First-principles data

At the r2SCAN+rVV10 level, a Fe-for-Si substitution (site 5 of 5) in CaO5Si2 in P-1 (1 in 8) shows an energy of substitution of 5.97 eV.
According to DFT (r2SCAN), Ca2PdNi3As4 in P-4m2 has a unit-cell edge length a of 4.176 Å and a cell length c of 9.652 Å.
According to hybrid DFT (HSE06), the (0001) facet of InPt3 in P63/mmc (4.6 Å film) (remark: doubtful: it includes the strain energy of another functional's geometry) has a surface energy σ of 1.43 J/m^2.
At the DFT (PBEsol) level, a neutral Se vacancy in a sheet of Zr2TiSe6 (36-atom cell, from the pure elements) shows a defect formation enthalpy ΔHf of 1.98 eV.
According to DFT-LDA, Li4S5SeSi2 in Cm has a formation energy from the elements of -1.20 eV per atom.
At the DFT (r2SCAN) level, the (11-20) facet of Ba2Ga3Si in P-6m2 (8.6 Å film) shows a work function Φ of 3.09 eV.
According to DFT (r2SCAN), Cd6S2SeTe3 in Cm has a volume per atom of 30.6 Å^3/atom.
According to r2SCAN+D3(BJ)-ATM, S substituting for Cl in Cs2HfF4Cl2 in C2/m (1 in 8) (remark: doubtful: it relaxed to a cell whose proportions differ from the given one's by over 8%) has a net μ_spin per cell of 1 Bohr magnetons and a highest spin magnetic moment among all atomic sites of 0.712 Bohr magnetons.
According to DFT (PBEsol), a (001) film of WCr (about 13 Å thick ({110} on the underlying cubic axes), with V for the outermost Cr) has a mean density of states in a window of roughly ±0.2 eV centred on EF of 0.830 states/eV per atom.
According to hybrid DFT (HSE06), the (11-20) facet of La2O6VZn in R-3 (5.6 Å film) has a calculated energy band gap of 3.16 eV.
According to DFT (PBEsol), a Ge-for-In substitution in a sheet of InO3Sb (1 in 6) has an energy of substitution of 1.64 eV.
According to GFN1-xTB (tight binding), AgCu21Ir2 in P2/m (remark: doubtful: it includes the strain energy of another functional's geometry) has a formation energy referenced to the Pmmm phases of AgCu7 and IrCu7 of -15.90 meV/atom.
According to DFT (PBEsol), a neutral Ga vacancy (site 2 of 5) in Sr2MgGa7 in P-4m2 (30-atom cell, from the pure elements) (remark: doubtful: it relaxed to a cell whose proportions differ from the given one's by over 8%) has a defect formation enthalpy ΔHf of 0.89 eV.
According to DFT (PBEsol), the (11-20) surface of Ga3AlPSb3 in P3m1 (8.4 Å film) has a surface energy σ of 0.48 J/m^2.
According to MACE-MPA-0 (machine-learned potential), the (010) facet of IPtSr2 in P21/m (8.9 Å film) has a surface energy σ of 0.43 J/m^2.
According to DFT (r2SCAN), BaGaMg in P4/nmm has a mean density of states in a window of roughly ±0.4 eV centred on EF of 0.686 states/eV per atom.
At the DFT (r2SCAN) level, the (110) facet of HfRb4Te4 in I-42m (15.7 Å film) shows a surface energy σ of 0.21 J/m^2.
At the hybrid DFT (HSE06) level, a neutral C interstitial in Al3Cu2NiSc2Zr in Amm2 (36-atom cell) shows a mean density of states in a window of roughly ±0.4 eV centred on EF of 0.438 states/eV per atom.
According to hybrid DFT (HSE06), the (010) facet of NiRb2S2 in Immm (10.7 Å film) has a calculated energy band gap of 1.41 eV.
At the DFT (PBEsol) level, the (110) facet of Mg3Rh4V in P4/mmm (10.8 Å film) shows a work function Φ of 4.44 eV.
According to DFT (PBEsol), B2ClF9Ni2 in P1 (far pair) (remark: not the ground state; doubtful) has a calculated max. energy gap near EF of 2.547 eV.
According to DFT (r2SCAN), a Re-for-Mn substitution in L12 GeMn3 in Pm-3m (1 in 24) has a mean density of states in a window of roughly ±0.4 eV centred on EF of 0.761 states/eV per atom, a spin polarization near the Fermi level of -31.86 %, a net μ_spin per cell of 74.09 Bohr magnetons and a highest spin magnetic moment among all atomic sites of 3.444 Bohr magnetons.
According to HSE06+D3(BJ), S5Se5Sn4Ti in Cm has a calculated energy band gap of 0.93 eV.
As measured, SeZn (F-43m) has a refractive index of 2.66 (wavelength given as 500-600 nm). According to hybrid DFT (HSE06), SeZn in P42/mnm has a strong-absorption onset (α = 10 μm⁻¹) of 4.045 eV, a reflectance R at λ = 589 nm of 17.96 %, a refractive index n (λ = 589 nm) of 2.471, an optical extinction coefficient at a wavelength of 589 nm of 0.000, a refractive index n (λ = 193 nm) of 2.502 and an optical extinction coefficient at a wavelength of 193 nm of 1.646.